Computed values

InGaZnO4 quenched into the amorphous state at 270 K ps⁻¹, O atom (neighbours Ga at 1.86 Å (which has 4 O), Zn at 1.90 Å (4 O), In at 2.10 Å (4 O); 2.7 Å from the defect) at an O vacancy (charge +1; the missing O was bonded to 2 In and 1 Zn; nearest metals Zn at 1.9 Å, In at 2.2 Å, In at 2.5 Å, Zn at 2.8 Å and Zn at 3.1 Å) by DFT-r2SCAN (remark: not checked against measurements; a learned potential made the glass; this form is never the stable one in HSE06) => isotropic ¹⁷O hyperfine constant a_iso -62.2 MHz, oxygen-17 principal hyperfine parameter A of smallest magnitude -51.5 MHz, principal value of A(¹⁷O) with the second-largest magnitude -51.6 MHz, ¹⁷O hyperfine principal value (largest in magnitude) -83.6 MHz
amorphous oxide of In and Ga in the atomic ratio 1:2, O atom (neighbours Ga at 1.87 Å (which has 4 O), Ga at 1.88 Å (3 O), In at 2.24 Å (5 O); 3.18 Å from the defect) at an O vacancy (charge +1; the missing O was bonded to 2 In and 1 Ga; nearest metals Ga at 1.9 Å, In at 2.1 Å, In at 2.4 Å, Ga at 3.0 Å and Ga at 3.4 Å) by LAK on r2SCAN geometries (remark: not checked against measurements; a learned potential made the glass; this form is never the stable one in HSE06) => isotropic ¹⁷O hyperfine constant a_iso -37.4 MHz, oxygen-17 principal hyperfine parameter A of smallest magnitude -25.8 MHz, principal value of A(¹⁷O) with the second-largest magnitude -26.1 MHz, ¹⁷O hyperfine principal value (largest in magnitude) -60.3 MHz
amorphous oxide of Ga and Zn in the atomic ratio 5:1, O atom (neighbours Ga at 1.97 Å (which has 5 O), Ga at 1.97 Å (5 O), Ga at 2.03 Å (4 O), Zn at 2.14 Å (5 O); 2.9 Å from the defect) at an O vacancy (charge +1; the missing O was bonded to 2 Ga and 2 Zn; nearest metals Ga at 2.0 Å, Ga at 2.1 Å, Zn at 2.5 Å, Zn at 2.7 Å and Ga at 3.1 Å) by LAK on r2SCAN geometries (remark: not checked against measurements; a learned potential made the glass; this form is never the stable one in HSE06) => isotropic ¹⁷O hyperfine constant a_iso -111 MHz, oxygen-17 principal hyperfine parameter A of smallest magnitude -100 MHz, principal value of A(¹⁷O) with the second-largest magnitude -100 MHz, ¹⁷O hyperfine principal value (largest in magnitude) -133 MHz
amorphous In-Ga-Zn oxide (In:Ga:Zn = 1:2:1), O atom (neighbours Ga at 1.92 Å (which has 4 O), In at 2.14 Å (4 O), In at 2.17 Å (6 O); 1.97 Å from the defect) at an O vacancy holding one H (charge 0; as H on metal; the missing O was bonded to 1 In and 2 Ga; nearest metals In at 1.7 Å, Ga at 1.8 Å, In at 2.7 Å, Ga at 2.8 Å and Ga at 3.3 Å) by DFT-r2SCAN (remark: not checked against measurements; a learned potential made the glass; it may ionize in a larger cell; this form is never the stable one in HSE06) => isotropic ¹⁷O hyperfine constant a_iso -66.0 MHz, oxygen-17 principal hyperfine parameter A of smallest magnitude -50.0 MHz, principal value of A(¹⁷O) with the second-largest magnitude -51.0 MHz, ¹⁷O hyperfine principal value (largest in magnitude) -96.0 MHz
amorphous oxide of In and Ga in the atomic ratio 1:5, O atom (neighbours Ga at 1.86 Å (which has 4 O), Ga at 1.87 Å (3 O), Ga at 1.99 Å (4 O); 3.68 Å from the defect) at an O vacancy holding one H (charge 0; as H on metal; the missing O was bonded to 1 In and 2 Ga; nearest metals In at 1.9 Å, Ga at 2.0 Å, Ga at 2.3 Å, Ga at 3.2 Å and Ga at 3.6 Å) by HSE06 on r2SCAN geometries (remark: not checked against measurements; a learned potential made the glass; this form is never the stable one in HSE06) => isotropic ¹⁷O hyperfine constant a_iso -77.0 MHz, oxygen-17 principal hyperfine parameter A of smallest magnitude -60.0 MHz, principal value of A(¹⁷O) with the second-largest magnitude -61.0 MHz, ¹⁷O hyperfine principal value (largest in magnitude) -109 MHz
amorphous oxide of Ga and Zn in the atomic ratio 1:1, O atom (neighbours Ga at 1.84 Å (which has 4 O), Ga at 1.87 Å (4 O), Zn at 1.98 Å (3 O); 3.26 Å from the defect) at an O vacancy (charge +1; the missing O was bonded to 1 Ga and 2 Zn; nearest metals Zn at 1.6 Å, Zn at 2.0 Å, Ga at 2.8 Å, Ga at 3.2 Å and Ga at 3.4 Å) by HSE06 on r2SCAN geometries (remark: not checked against measurements; a learned potential made the glass; this form is never the stable one in HSE06) => isotropic ¹⁷O hyperfine constant a_iso -42.6 MHz, oxygen-17 principal hyperfine parameter A of smallest magnitude -34.9 MHz, principal value of A(¹⁷O) with the second-largest magnitude -35.2 MHz, ¹⁷O hyperfine principal value (largest in magnitude) -57.7 MHz
In-Ga-Zn oxide (amorphous, 3:1:1 metal atomic ratio), O atom (neighbours Ga at 1.83 Å (which has 3 O), Zn at 2.03 Å (5 O), In at 2.20 Å (6 O), In at 2.64 Å (6 O); 2.82 Å from the defect) at an O vacancy (charge +1; the missing O was bonded to 2 In, 1 Ga and 1 Zn; nearest metals Ga at 1.9 Å, In at 2.4 Å, In at 2.5 Å, Zn at 2.5 Å and In at 3.6 Å) by HSE06 on r2SCAN geometries (remark: not checked against measurements; a learned potential made the glass; it may ionize in a larger cell; this form is never the stable one in HSE06) => isotropic ¹⁷O hyperfine constant a_iso -53.2 MHz, oxygen-17 principal hyperfine parameter A of smallest magnitude -45.3 MHz, principal value of A(¹⁷O) with the second-largest magnitude -45.5 MHz, ¹⁷O hyperfine principal value (largest in magnitude) -68.7 MHz
amorphous Ga2O3, O atom (neighbours Ga at 1.77 Å (which has 4 O), Ga at 1.78 Å (3 O); 3.28 Å from the defect) at an O vacancy (charge +1; the missing O was bonded to 4 Ga; nearest metals Ga at 1.7 Å, Ga at 2.1 Å, Ga at 2.2 Å, Ga at 2.3 Å and Ga at 3.3 Å) by LAK on r2SCAN geometries (remark: not checked against measurements; a learned potential made the glass; this form is never the stable one in HSE06) => isotropic ¹⁷O hyperfine constant a_iso -29.0 MHz, oxygen-17 principal hyperfine parameter A of smallest magnitude -18.8 MHz, principal value of A(¹⁷O) with the second-largest magnitude -19.6 MHz, ¹⁷O hyperfine principal value (largest in magnitude) -48.4 MHz